Task: estimate the r2SCAN meta-GGA result for SnZn8Mg3 (P3m1).
Answer: imaginary part of the dielectric constant due to interband transitions at 3 eV 8.9 and imaginary part of the dielectric constant due to interband transitions at 5 eV 1.7

Q: What does r2SCAN meta-GGA give for Rh3ScGe2 (P6_3/mmc)?
A: The unscreened Drude ħω_p is 5.09 eV, the lowest principal unscreened plasma frequency is 3.11 eV, the lowest plasmon energy ħω_pl is 20.46 eV, the solar-weighted absorptance of an optically thick sample is 45 %, the light transmittance τv of a 10 nm layer is 29 % and the hyperbolic window width is 0.00 eV.

Q: What does r2SCAN meta-GGA give for SrGe4O9 (P321)?
A: The elastic shear modulus is 43.6 GPa, the elastic modulus (E) is 114 GPa, the ν is 0.31, the theoretical density is 4.87 g/cc, the bulk modulus is 98.6 GPa and the Ranganathan–Ostoja-Starzewski anisotropy index is 0.30.

Task: estimate the r²SCAN+rVV10 result for CoPr6Br10 (P-1).
Answer: formation energy per atom -1.77 eV per atom

Q: What does r2SCAN meta-GGA give for NiAs-type BiRh?
A: The imaginary part of the dielectric constant due to interband transitions at 3 eV is 14 and the imaginary part of the dielectric constant due to interband transitions at 5 eV is 7.7.

Q: What does r2SCAN meta-GGA give for Ir2La4S (C2/m)?
A: The principal EFG component Vzz at the S site is -1.62 ×10²¹ V/m², the EFG asymmetry parameter η at the S site is 0.56, the unsigned quadrupole coupling constant (QCC) of S is 2.72 MHz and the highest zero-field quadrupole resonance frequency of the S nuclei is 1.43 MHz.

Task: estimate the HSE06 hybrid DFT result for ZrSrTeO6 (P312).
Answer: calculated energy gap 4.54 eV

Task: estimate the r2SCAN meta-GGA result for ThLa2LiS5 (Cmc2_1).
Answer: average Li Bader charge 0.88 e, average La Bader charge 1.86 e, average Th Bader charge 2.17 e and average S Bader charge -1.35 e

Q: What does r²SCAN+rVV10 give for ThAc3Rb3Se8 (R-3m)?
A: The volume per atom is 37.6 Å3/atom.

Task: estimate the r²SCAN+rVV10 result for SnMgAsP (Cc).
Answer: dE_g/dP 86.0 meV/GPa, calculated derivative of the band gap with respect to ln V -5.12 eV, calculated V(∂Eg^dir/∂V) -5.12 eV and bulk modulus 59.5 GPa

Q: What does r²SCAN shifted to the HSE06 gap give for IrAgF7 (Pnma)?
A: The refractive index at 589 nm for light polarized along a is 6.03, the refractive index along the b axis at 589 nm is 1.70 and the refractive index along the c axis at 589 nm is 1.17.

Q: What does r²SCAN+rVV10 give for InEu3O (Pm-3m)?
A: The net magnetization is 4.27 Bohr magnetons per atom.

Q: What does r²SCAN+U give for HgCoC2O6 (R-3)?
A: The formation energy per atom is -1.32 eV per atom.

Q: What does r²SCAN+rVV10 give for VWSb (I4/mmm)?
A: The max. atomic-sphere spin moment ms is 0.60 μB.

Q: What does r2SCAN meta-GGA give for ZnGeAsP (R3m)?
A: The formation energy per atom is -0.21 eV per atom.

Q: What does r²SCAN+rVV10 shifted to the HSE06 gap give for C21H14NOP (P2_1)?
A: The n (λ = 589 nm, E at 8° to a) is 1.74, the refractive index along the b axis at 589 nm is 1.90 and the refractive index at 589 nm for light polarized nearly perpendicular to the ab plane is 2.45.

Q: What does r2SCAN meta-GGA give for fischesserite AuAg3Se2?
A: The bulk-to-shear modulus ratio is 4.31, the longitudinal acoustic velocity is 2.89 km/s, the vt is 1.22 km/s, the average speed of sound is 1.38 km/s, the θD is 148 K and the glass limit of κ_lat is 0.39 W/(m·K).

Task: estimate the HSE06 hybrid DFT result for Pm2P3N7 (C2/c) (remark: 4f levels left out).
Answer: calculated energy gap 3.76 eV

Q: What does r2SCAN meta-GGA give for Fe3N (triiron nitride) (C222_1)?
A: The bulk modulus B is 170 GPa.
As measured, Fe3N (ε, P6322) has a bulk modulus of 172 GPa.

Q: What does r²SCAN+U give for CaCr4(PO4)4 (P1)?
A: The volume per atom is 12.3 Å3/atom.

Q: What does r2SCAN meta-GGA give for Pd8Mg2Te (Immm)?
A: The principal EFG component Vzz at the Mg site is -0.38 ×10²¹ V/m², the EFG asymmetry parameter η at the Mg site is 0.29, the unsigned quadrupole coupling constant (QCC) of Mg is 1.83 MHz, the highest zero-field quadrupole resonance frequency of the Mg nuclei is 0.539 MHz, the principal EFG component Vzz at the Te site is 10.2 ×10²¹ V/m² and the EFG asymmetry parameter η at the Te site is 0.89.

Q: What does r2SCAN meta-GGA give for Sc2Pt4GaAl (P4/mmm)?
A: The volume per atom is 16.1 Å3/atom.

Task: estimate the r2SCAN meta-GGA result for Al7Ag2Ca2Sr (R-3m).
Answer: elastic shear modulus 46.3 GPa, elastic modulus (E) 113 GPa, ν 0.22, theoretical density 3.83 g/cc, bulk modulus 67.4 GPa and Ranganathan–Ostoja-Starzewski anisotropy index 0.04

Q: What does r²SCAN shifted to the HSE06 gap give for Ga4CO4 (Cmc2_1)?
A: The photon energy hν at the 1 per micron onset of direct absorption is 4.23 eV, the calculated blueshift of the absorption onset from the bandgap is 0.03 eV, the photon energy hν at the 10 per micron onset of direct absorption is 4.86 eV, the direct absorption coefficient at 589 nm is 0.00 per μm and the theoretical maximum power conversion efficiency of a 0.5 μm thick solar cell from direct absorption is 0.0 %.